Na7Al(CO3)2(HCO3)2F4 (space group P-1, No. 2) by DFT-r2SCAN -> elastic stiffness constant C24 2.2 GPa, elastic stiffness constant C25 -1.9 GPa, elastic stiffness constant C26 -12.3 GPa, elastic stiffness constant C34 15.0 GPa, elastic stiffness constant C35 1.9 GPa, elastic stiffness constant C36 -6.6 GPa
Cd2FeNpO6 (space group P-1) by r2SCAN+U -> on-site magnetic moment m_Fe 3.38 μB, on-site magnetic moment m_Np 1.21 μB
Ni2GeSi (space group P21/m) by DFT-r2SCAN -> elastic stiffness constant C46 3.1 GPa
F3ISr2 (space group C2/m, No. 12) by DFT-r2SCAN -> nearest-neighbour Sr–F distance 2.35 Å, nearest-neighbour I–F distance 3.43 Å
Al7Cu10 (space group C2/m, No. 12) by DFT-r2SCAN -> 3d-projected electron count per Cu site in the occupied bands 9.7, band center ε_3d − EF of occupied Cu states -3.85 eV, 3p-projected electron count per Al site in the occupied bands 2.5, band center ε_3p − EF of occupied Al states -3.91 eV
GaHf2Mn (space group P4/mmm, No. 123) by DFT-r2SCAN -> Re εr at 633 nm wavelength 15, ε2 at 633 nm 30
Sb5Ti10Zn (space group I422, No. 97) by DFT-r2SCAN -> ⟨q_Bader⟩(Ti) 0.96 e, ⟨q_Bader⟩(Zn) -1.18 e, ⟨q_Bader⟩(Sb) -1.68 e
TlCrMoF6 (space group C2/c) by r2SCAN+U -> electron effective mass perpendicular to the bc plane 6.2 m0, electron mass parallel to the c-axis 39 m0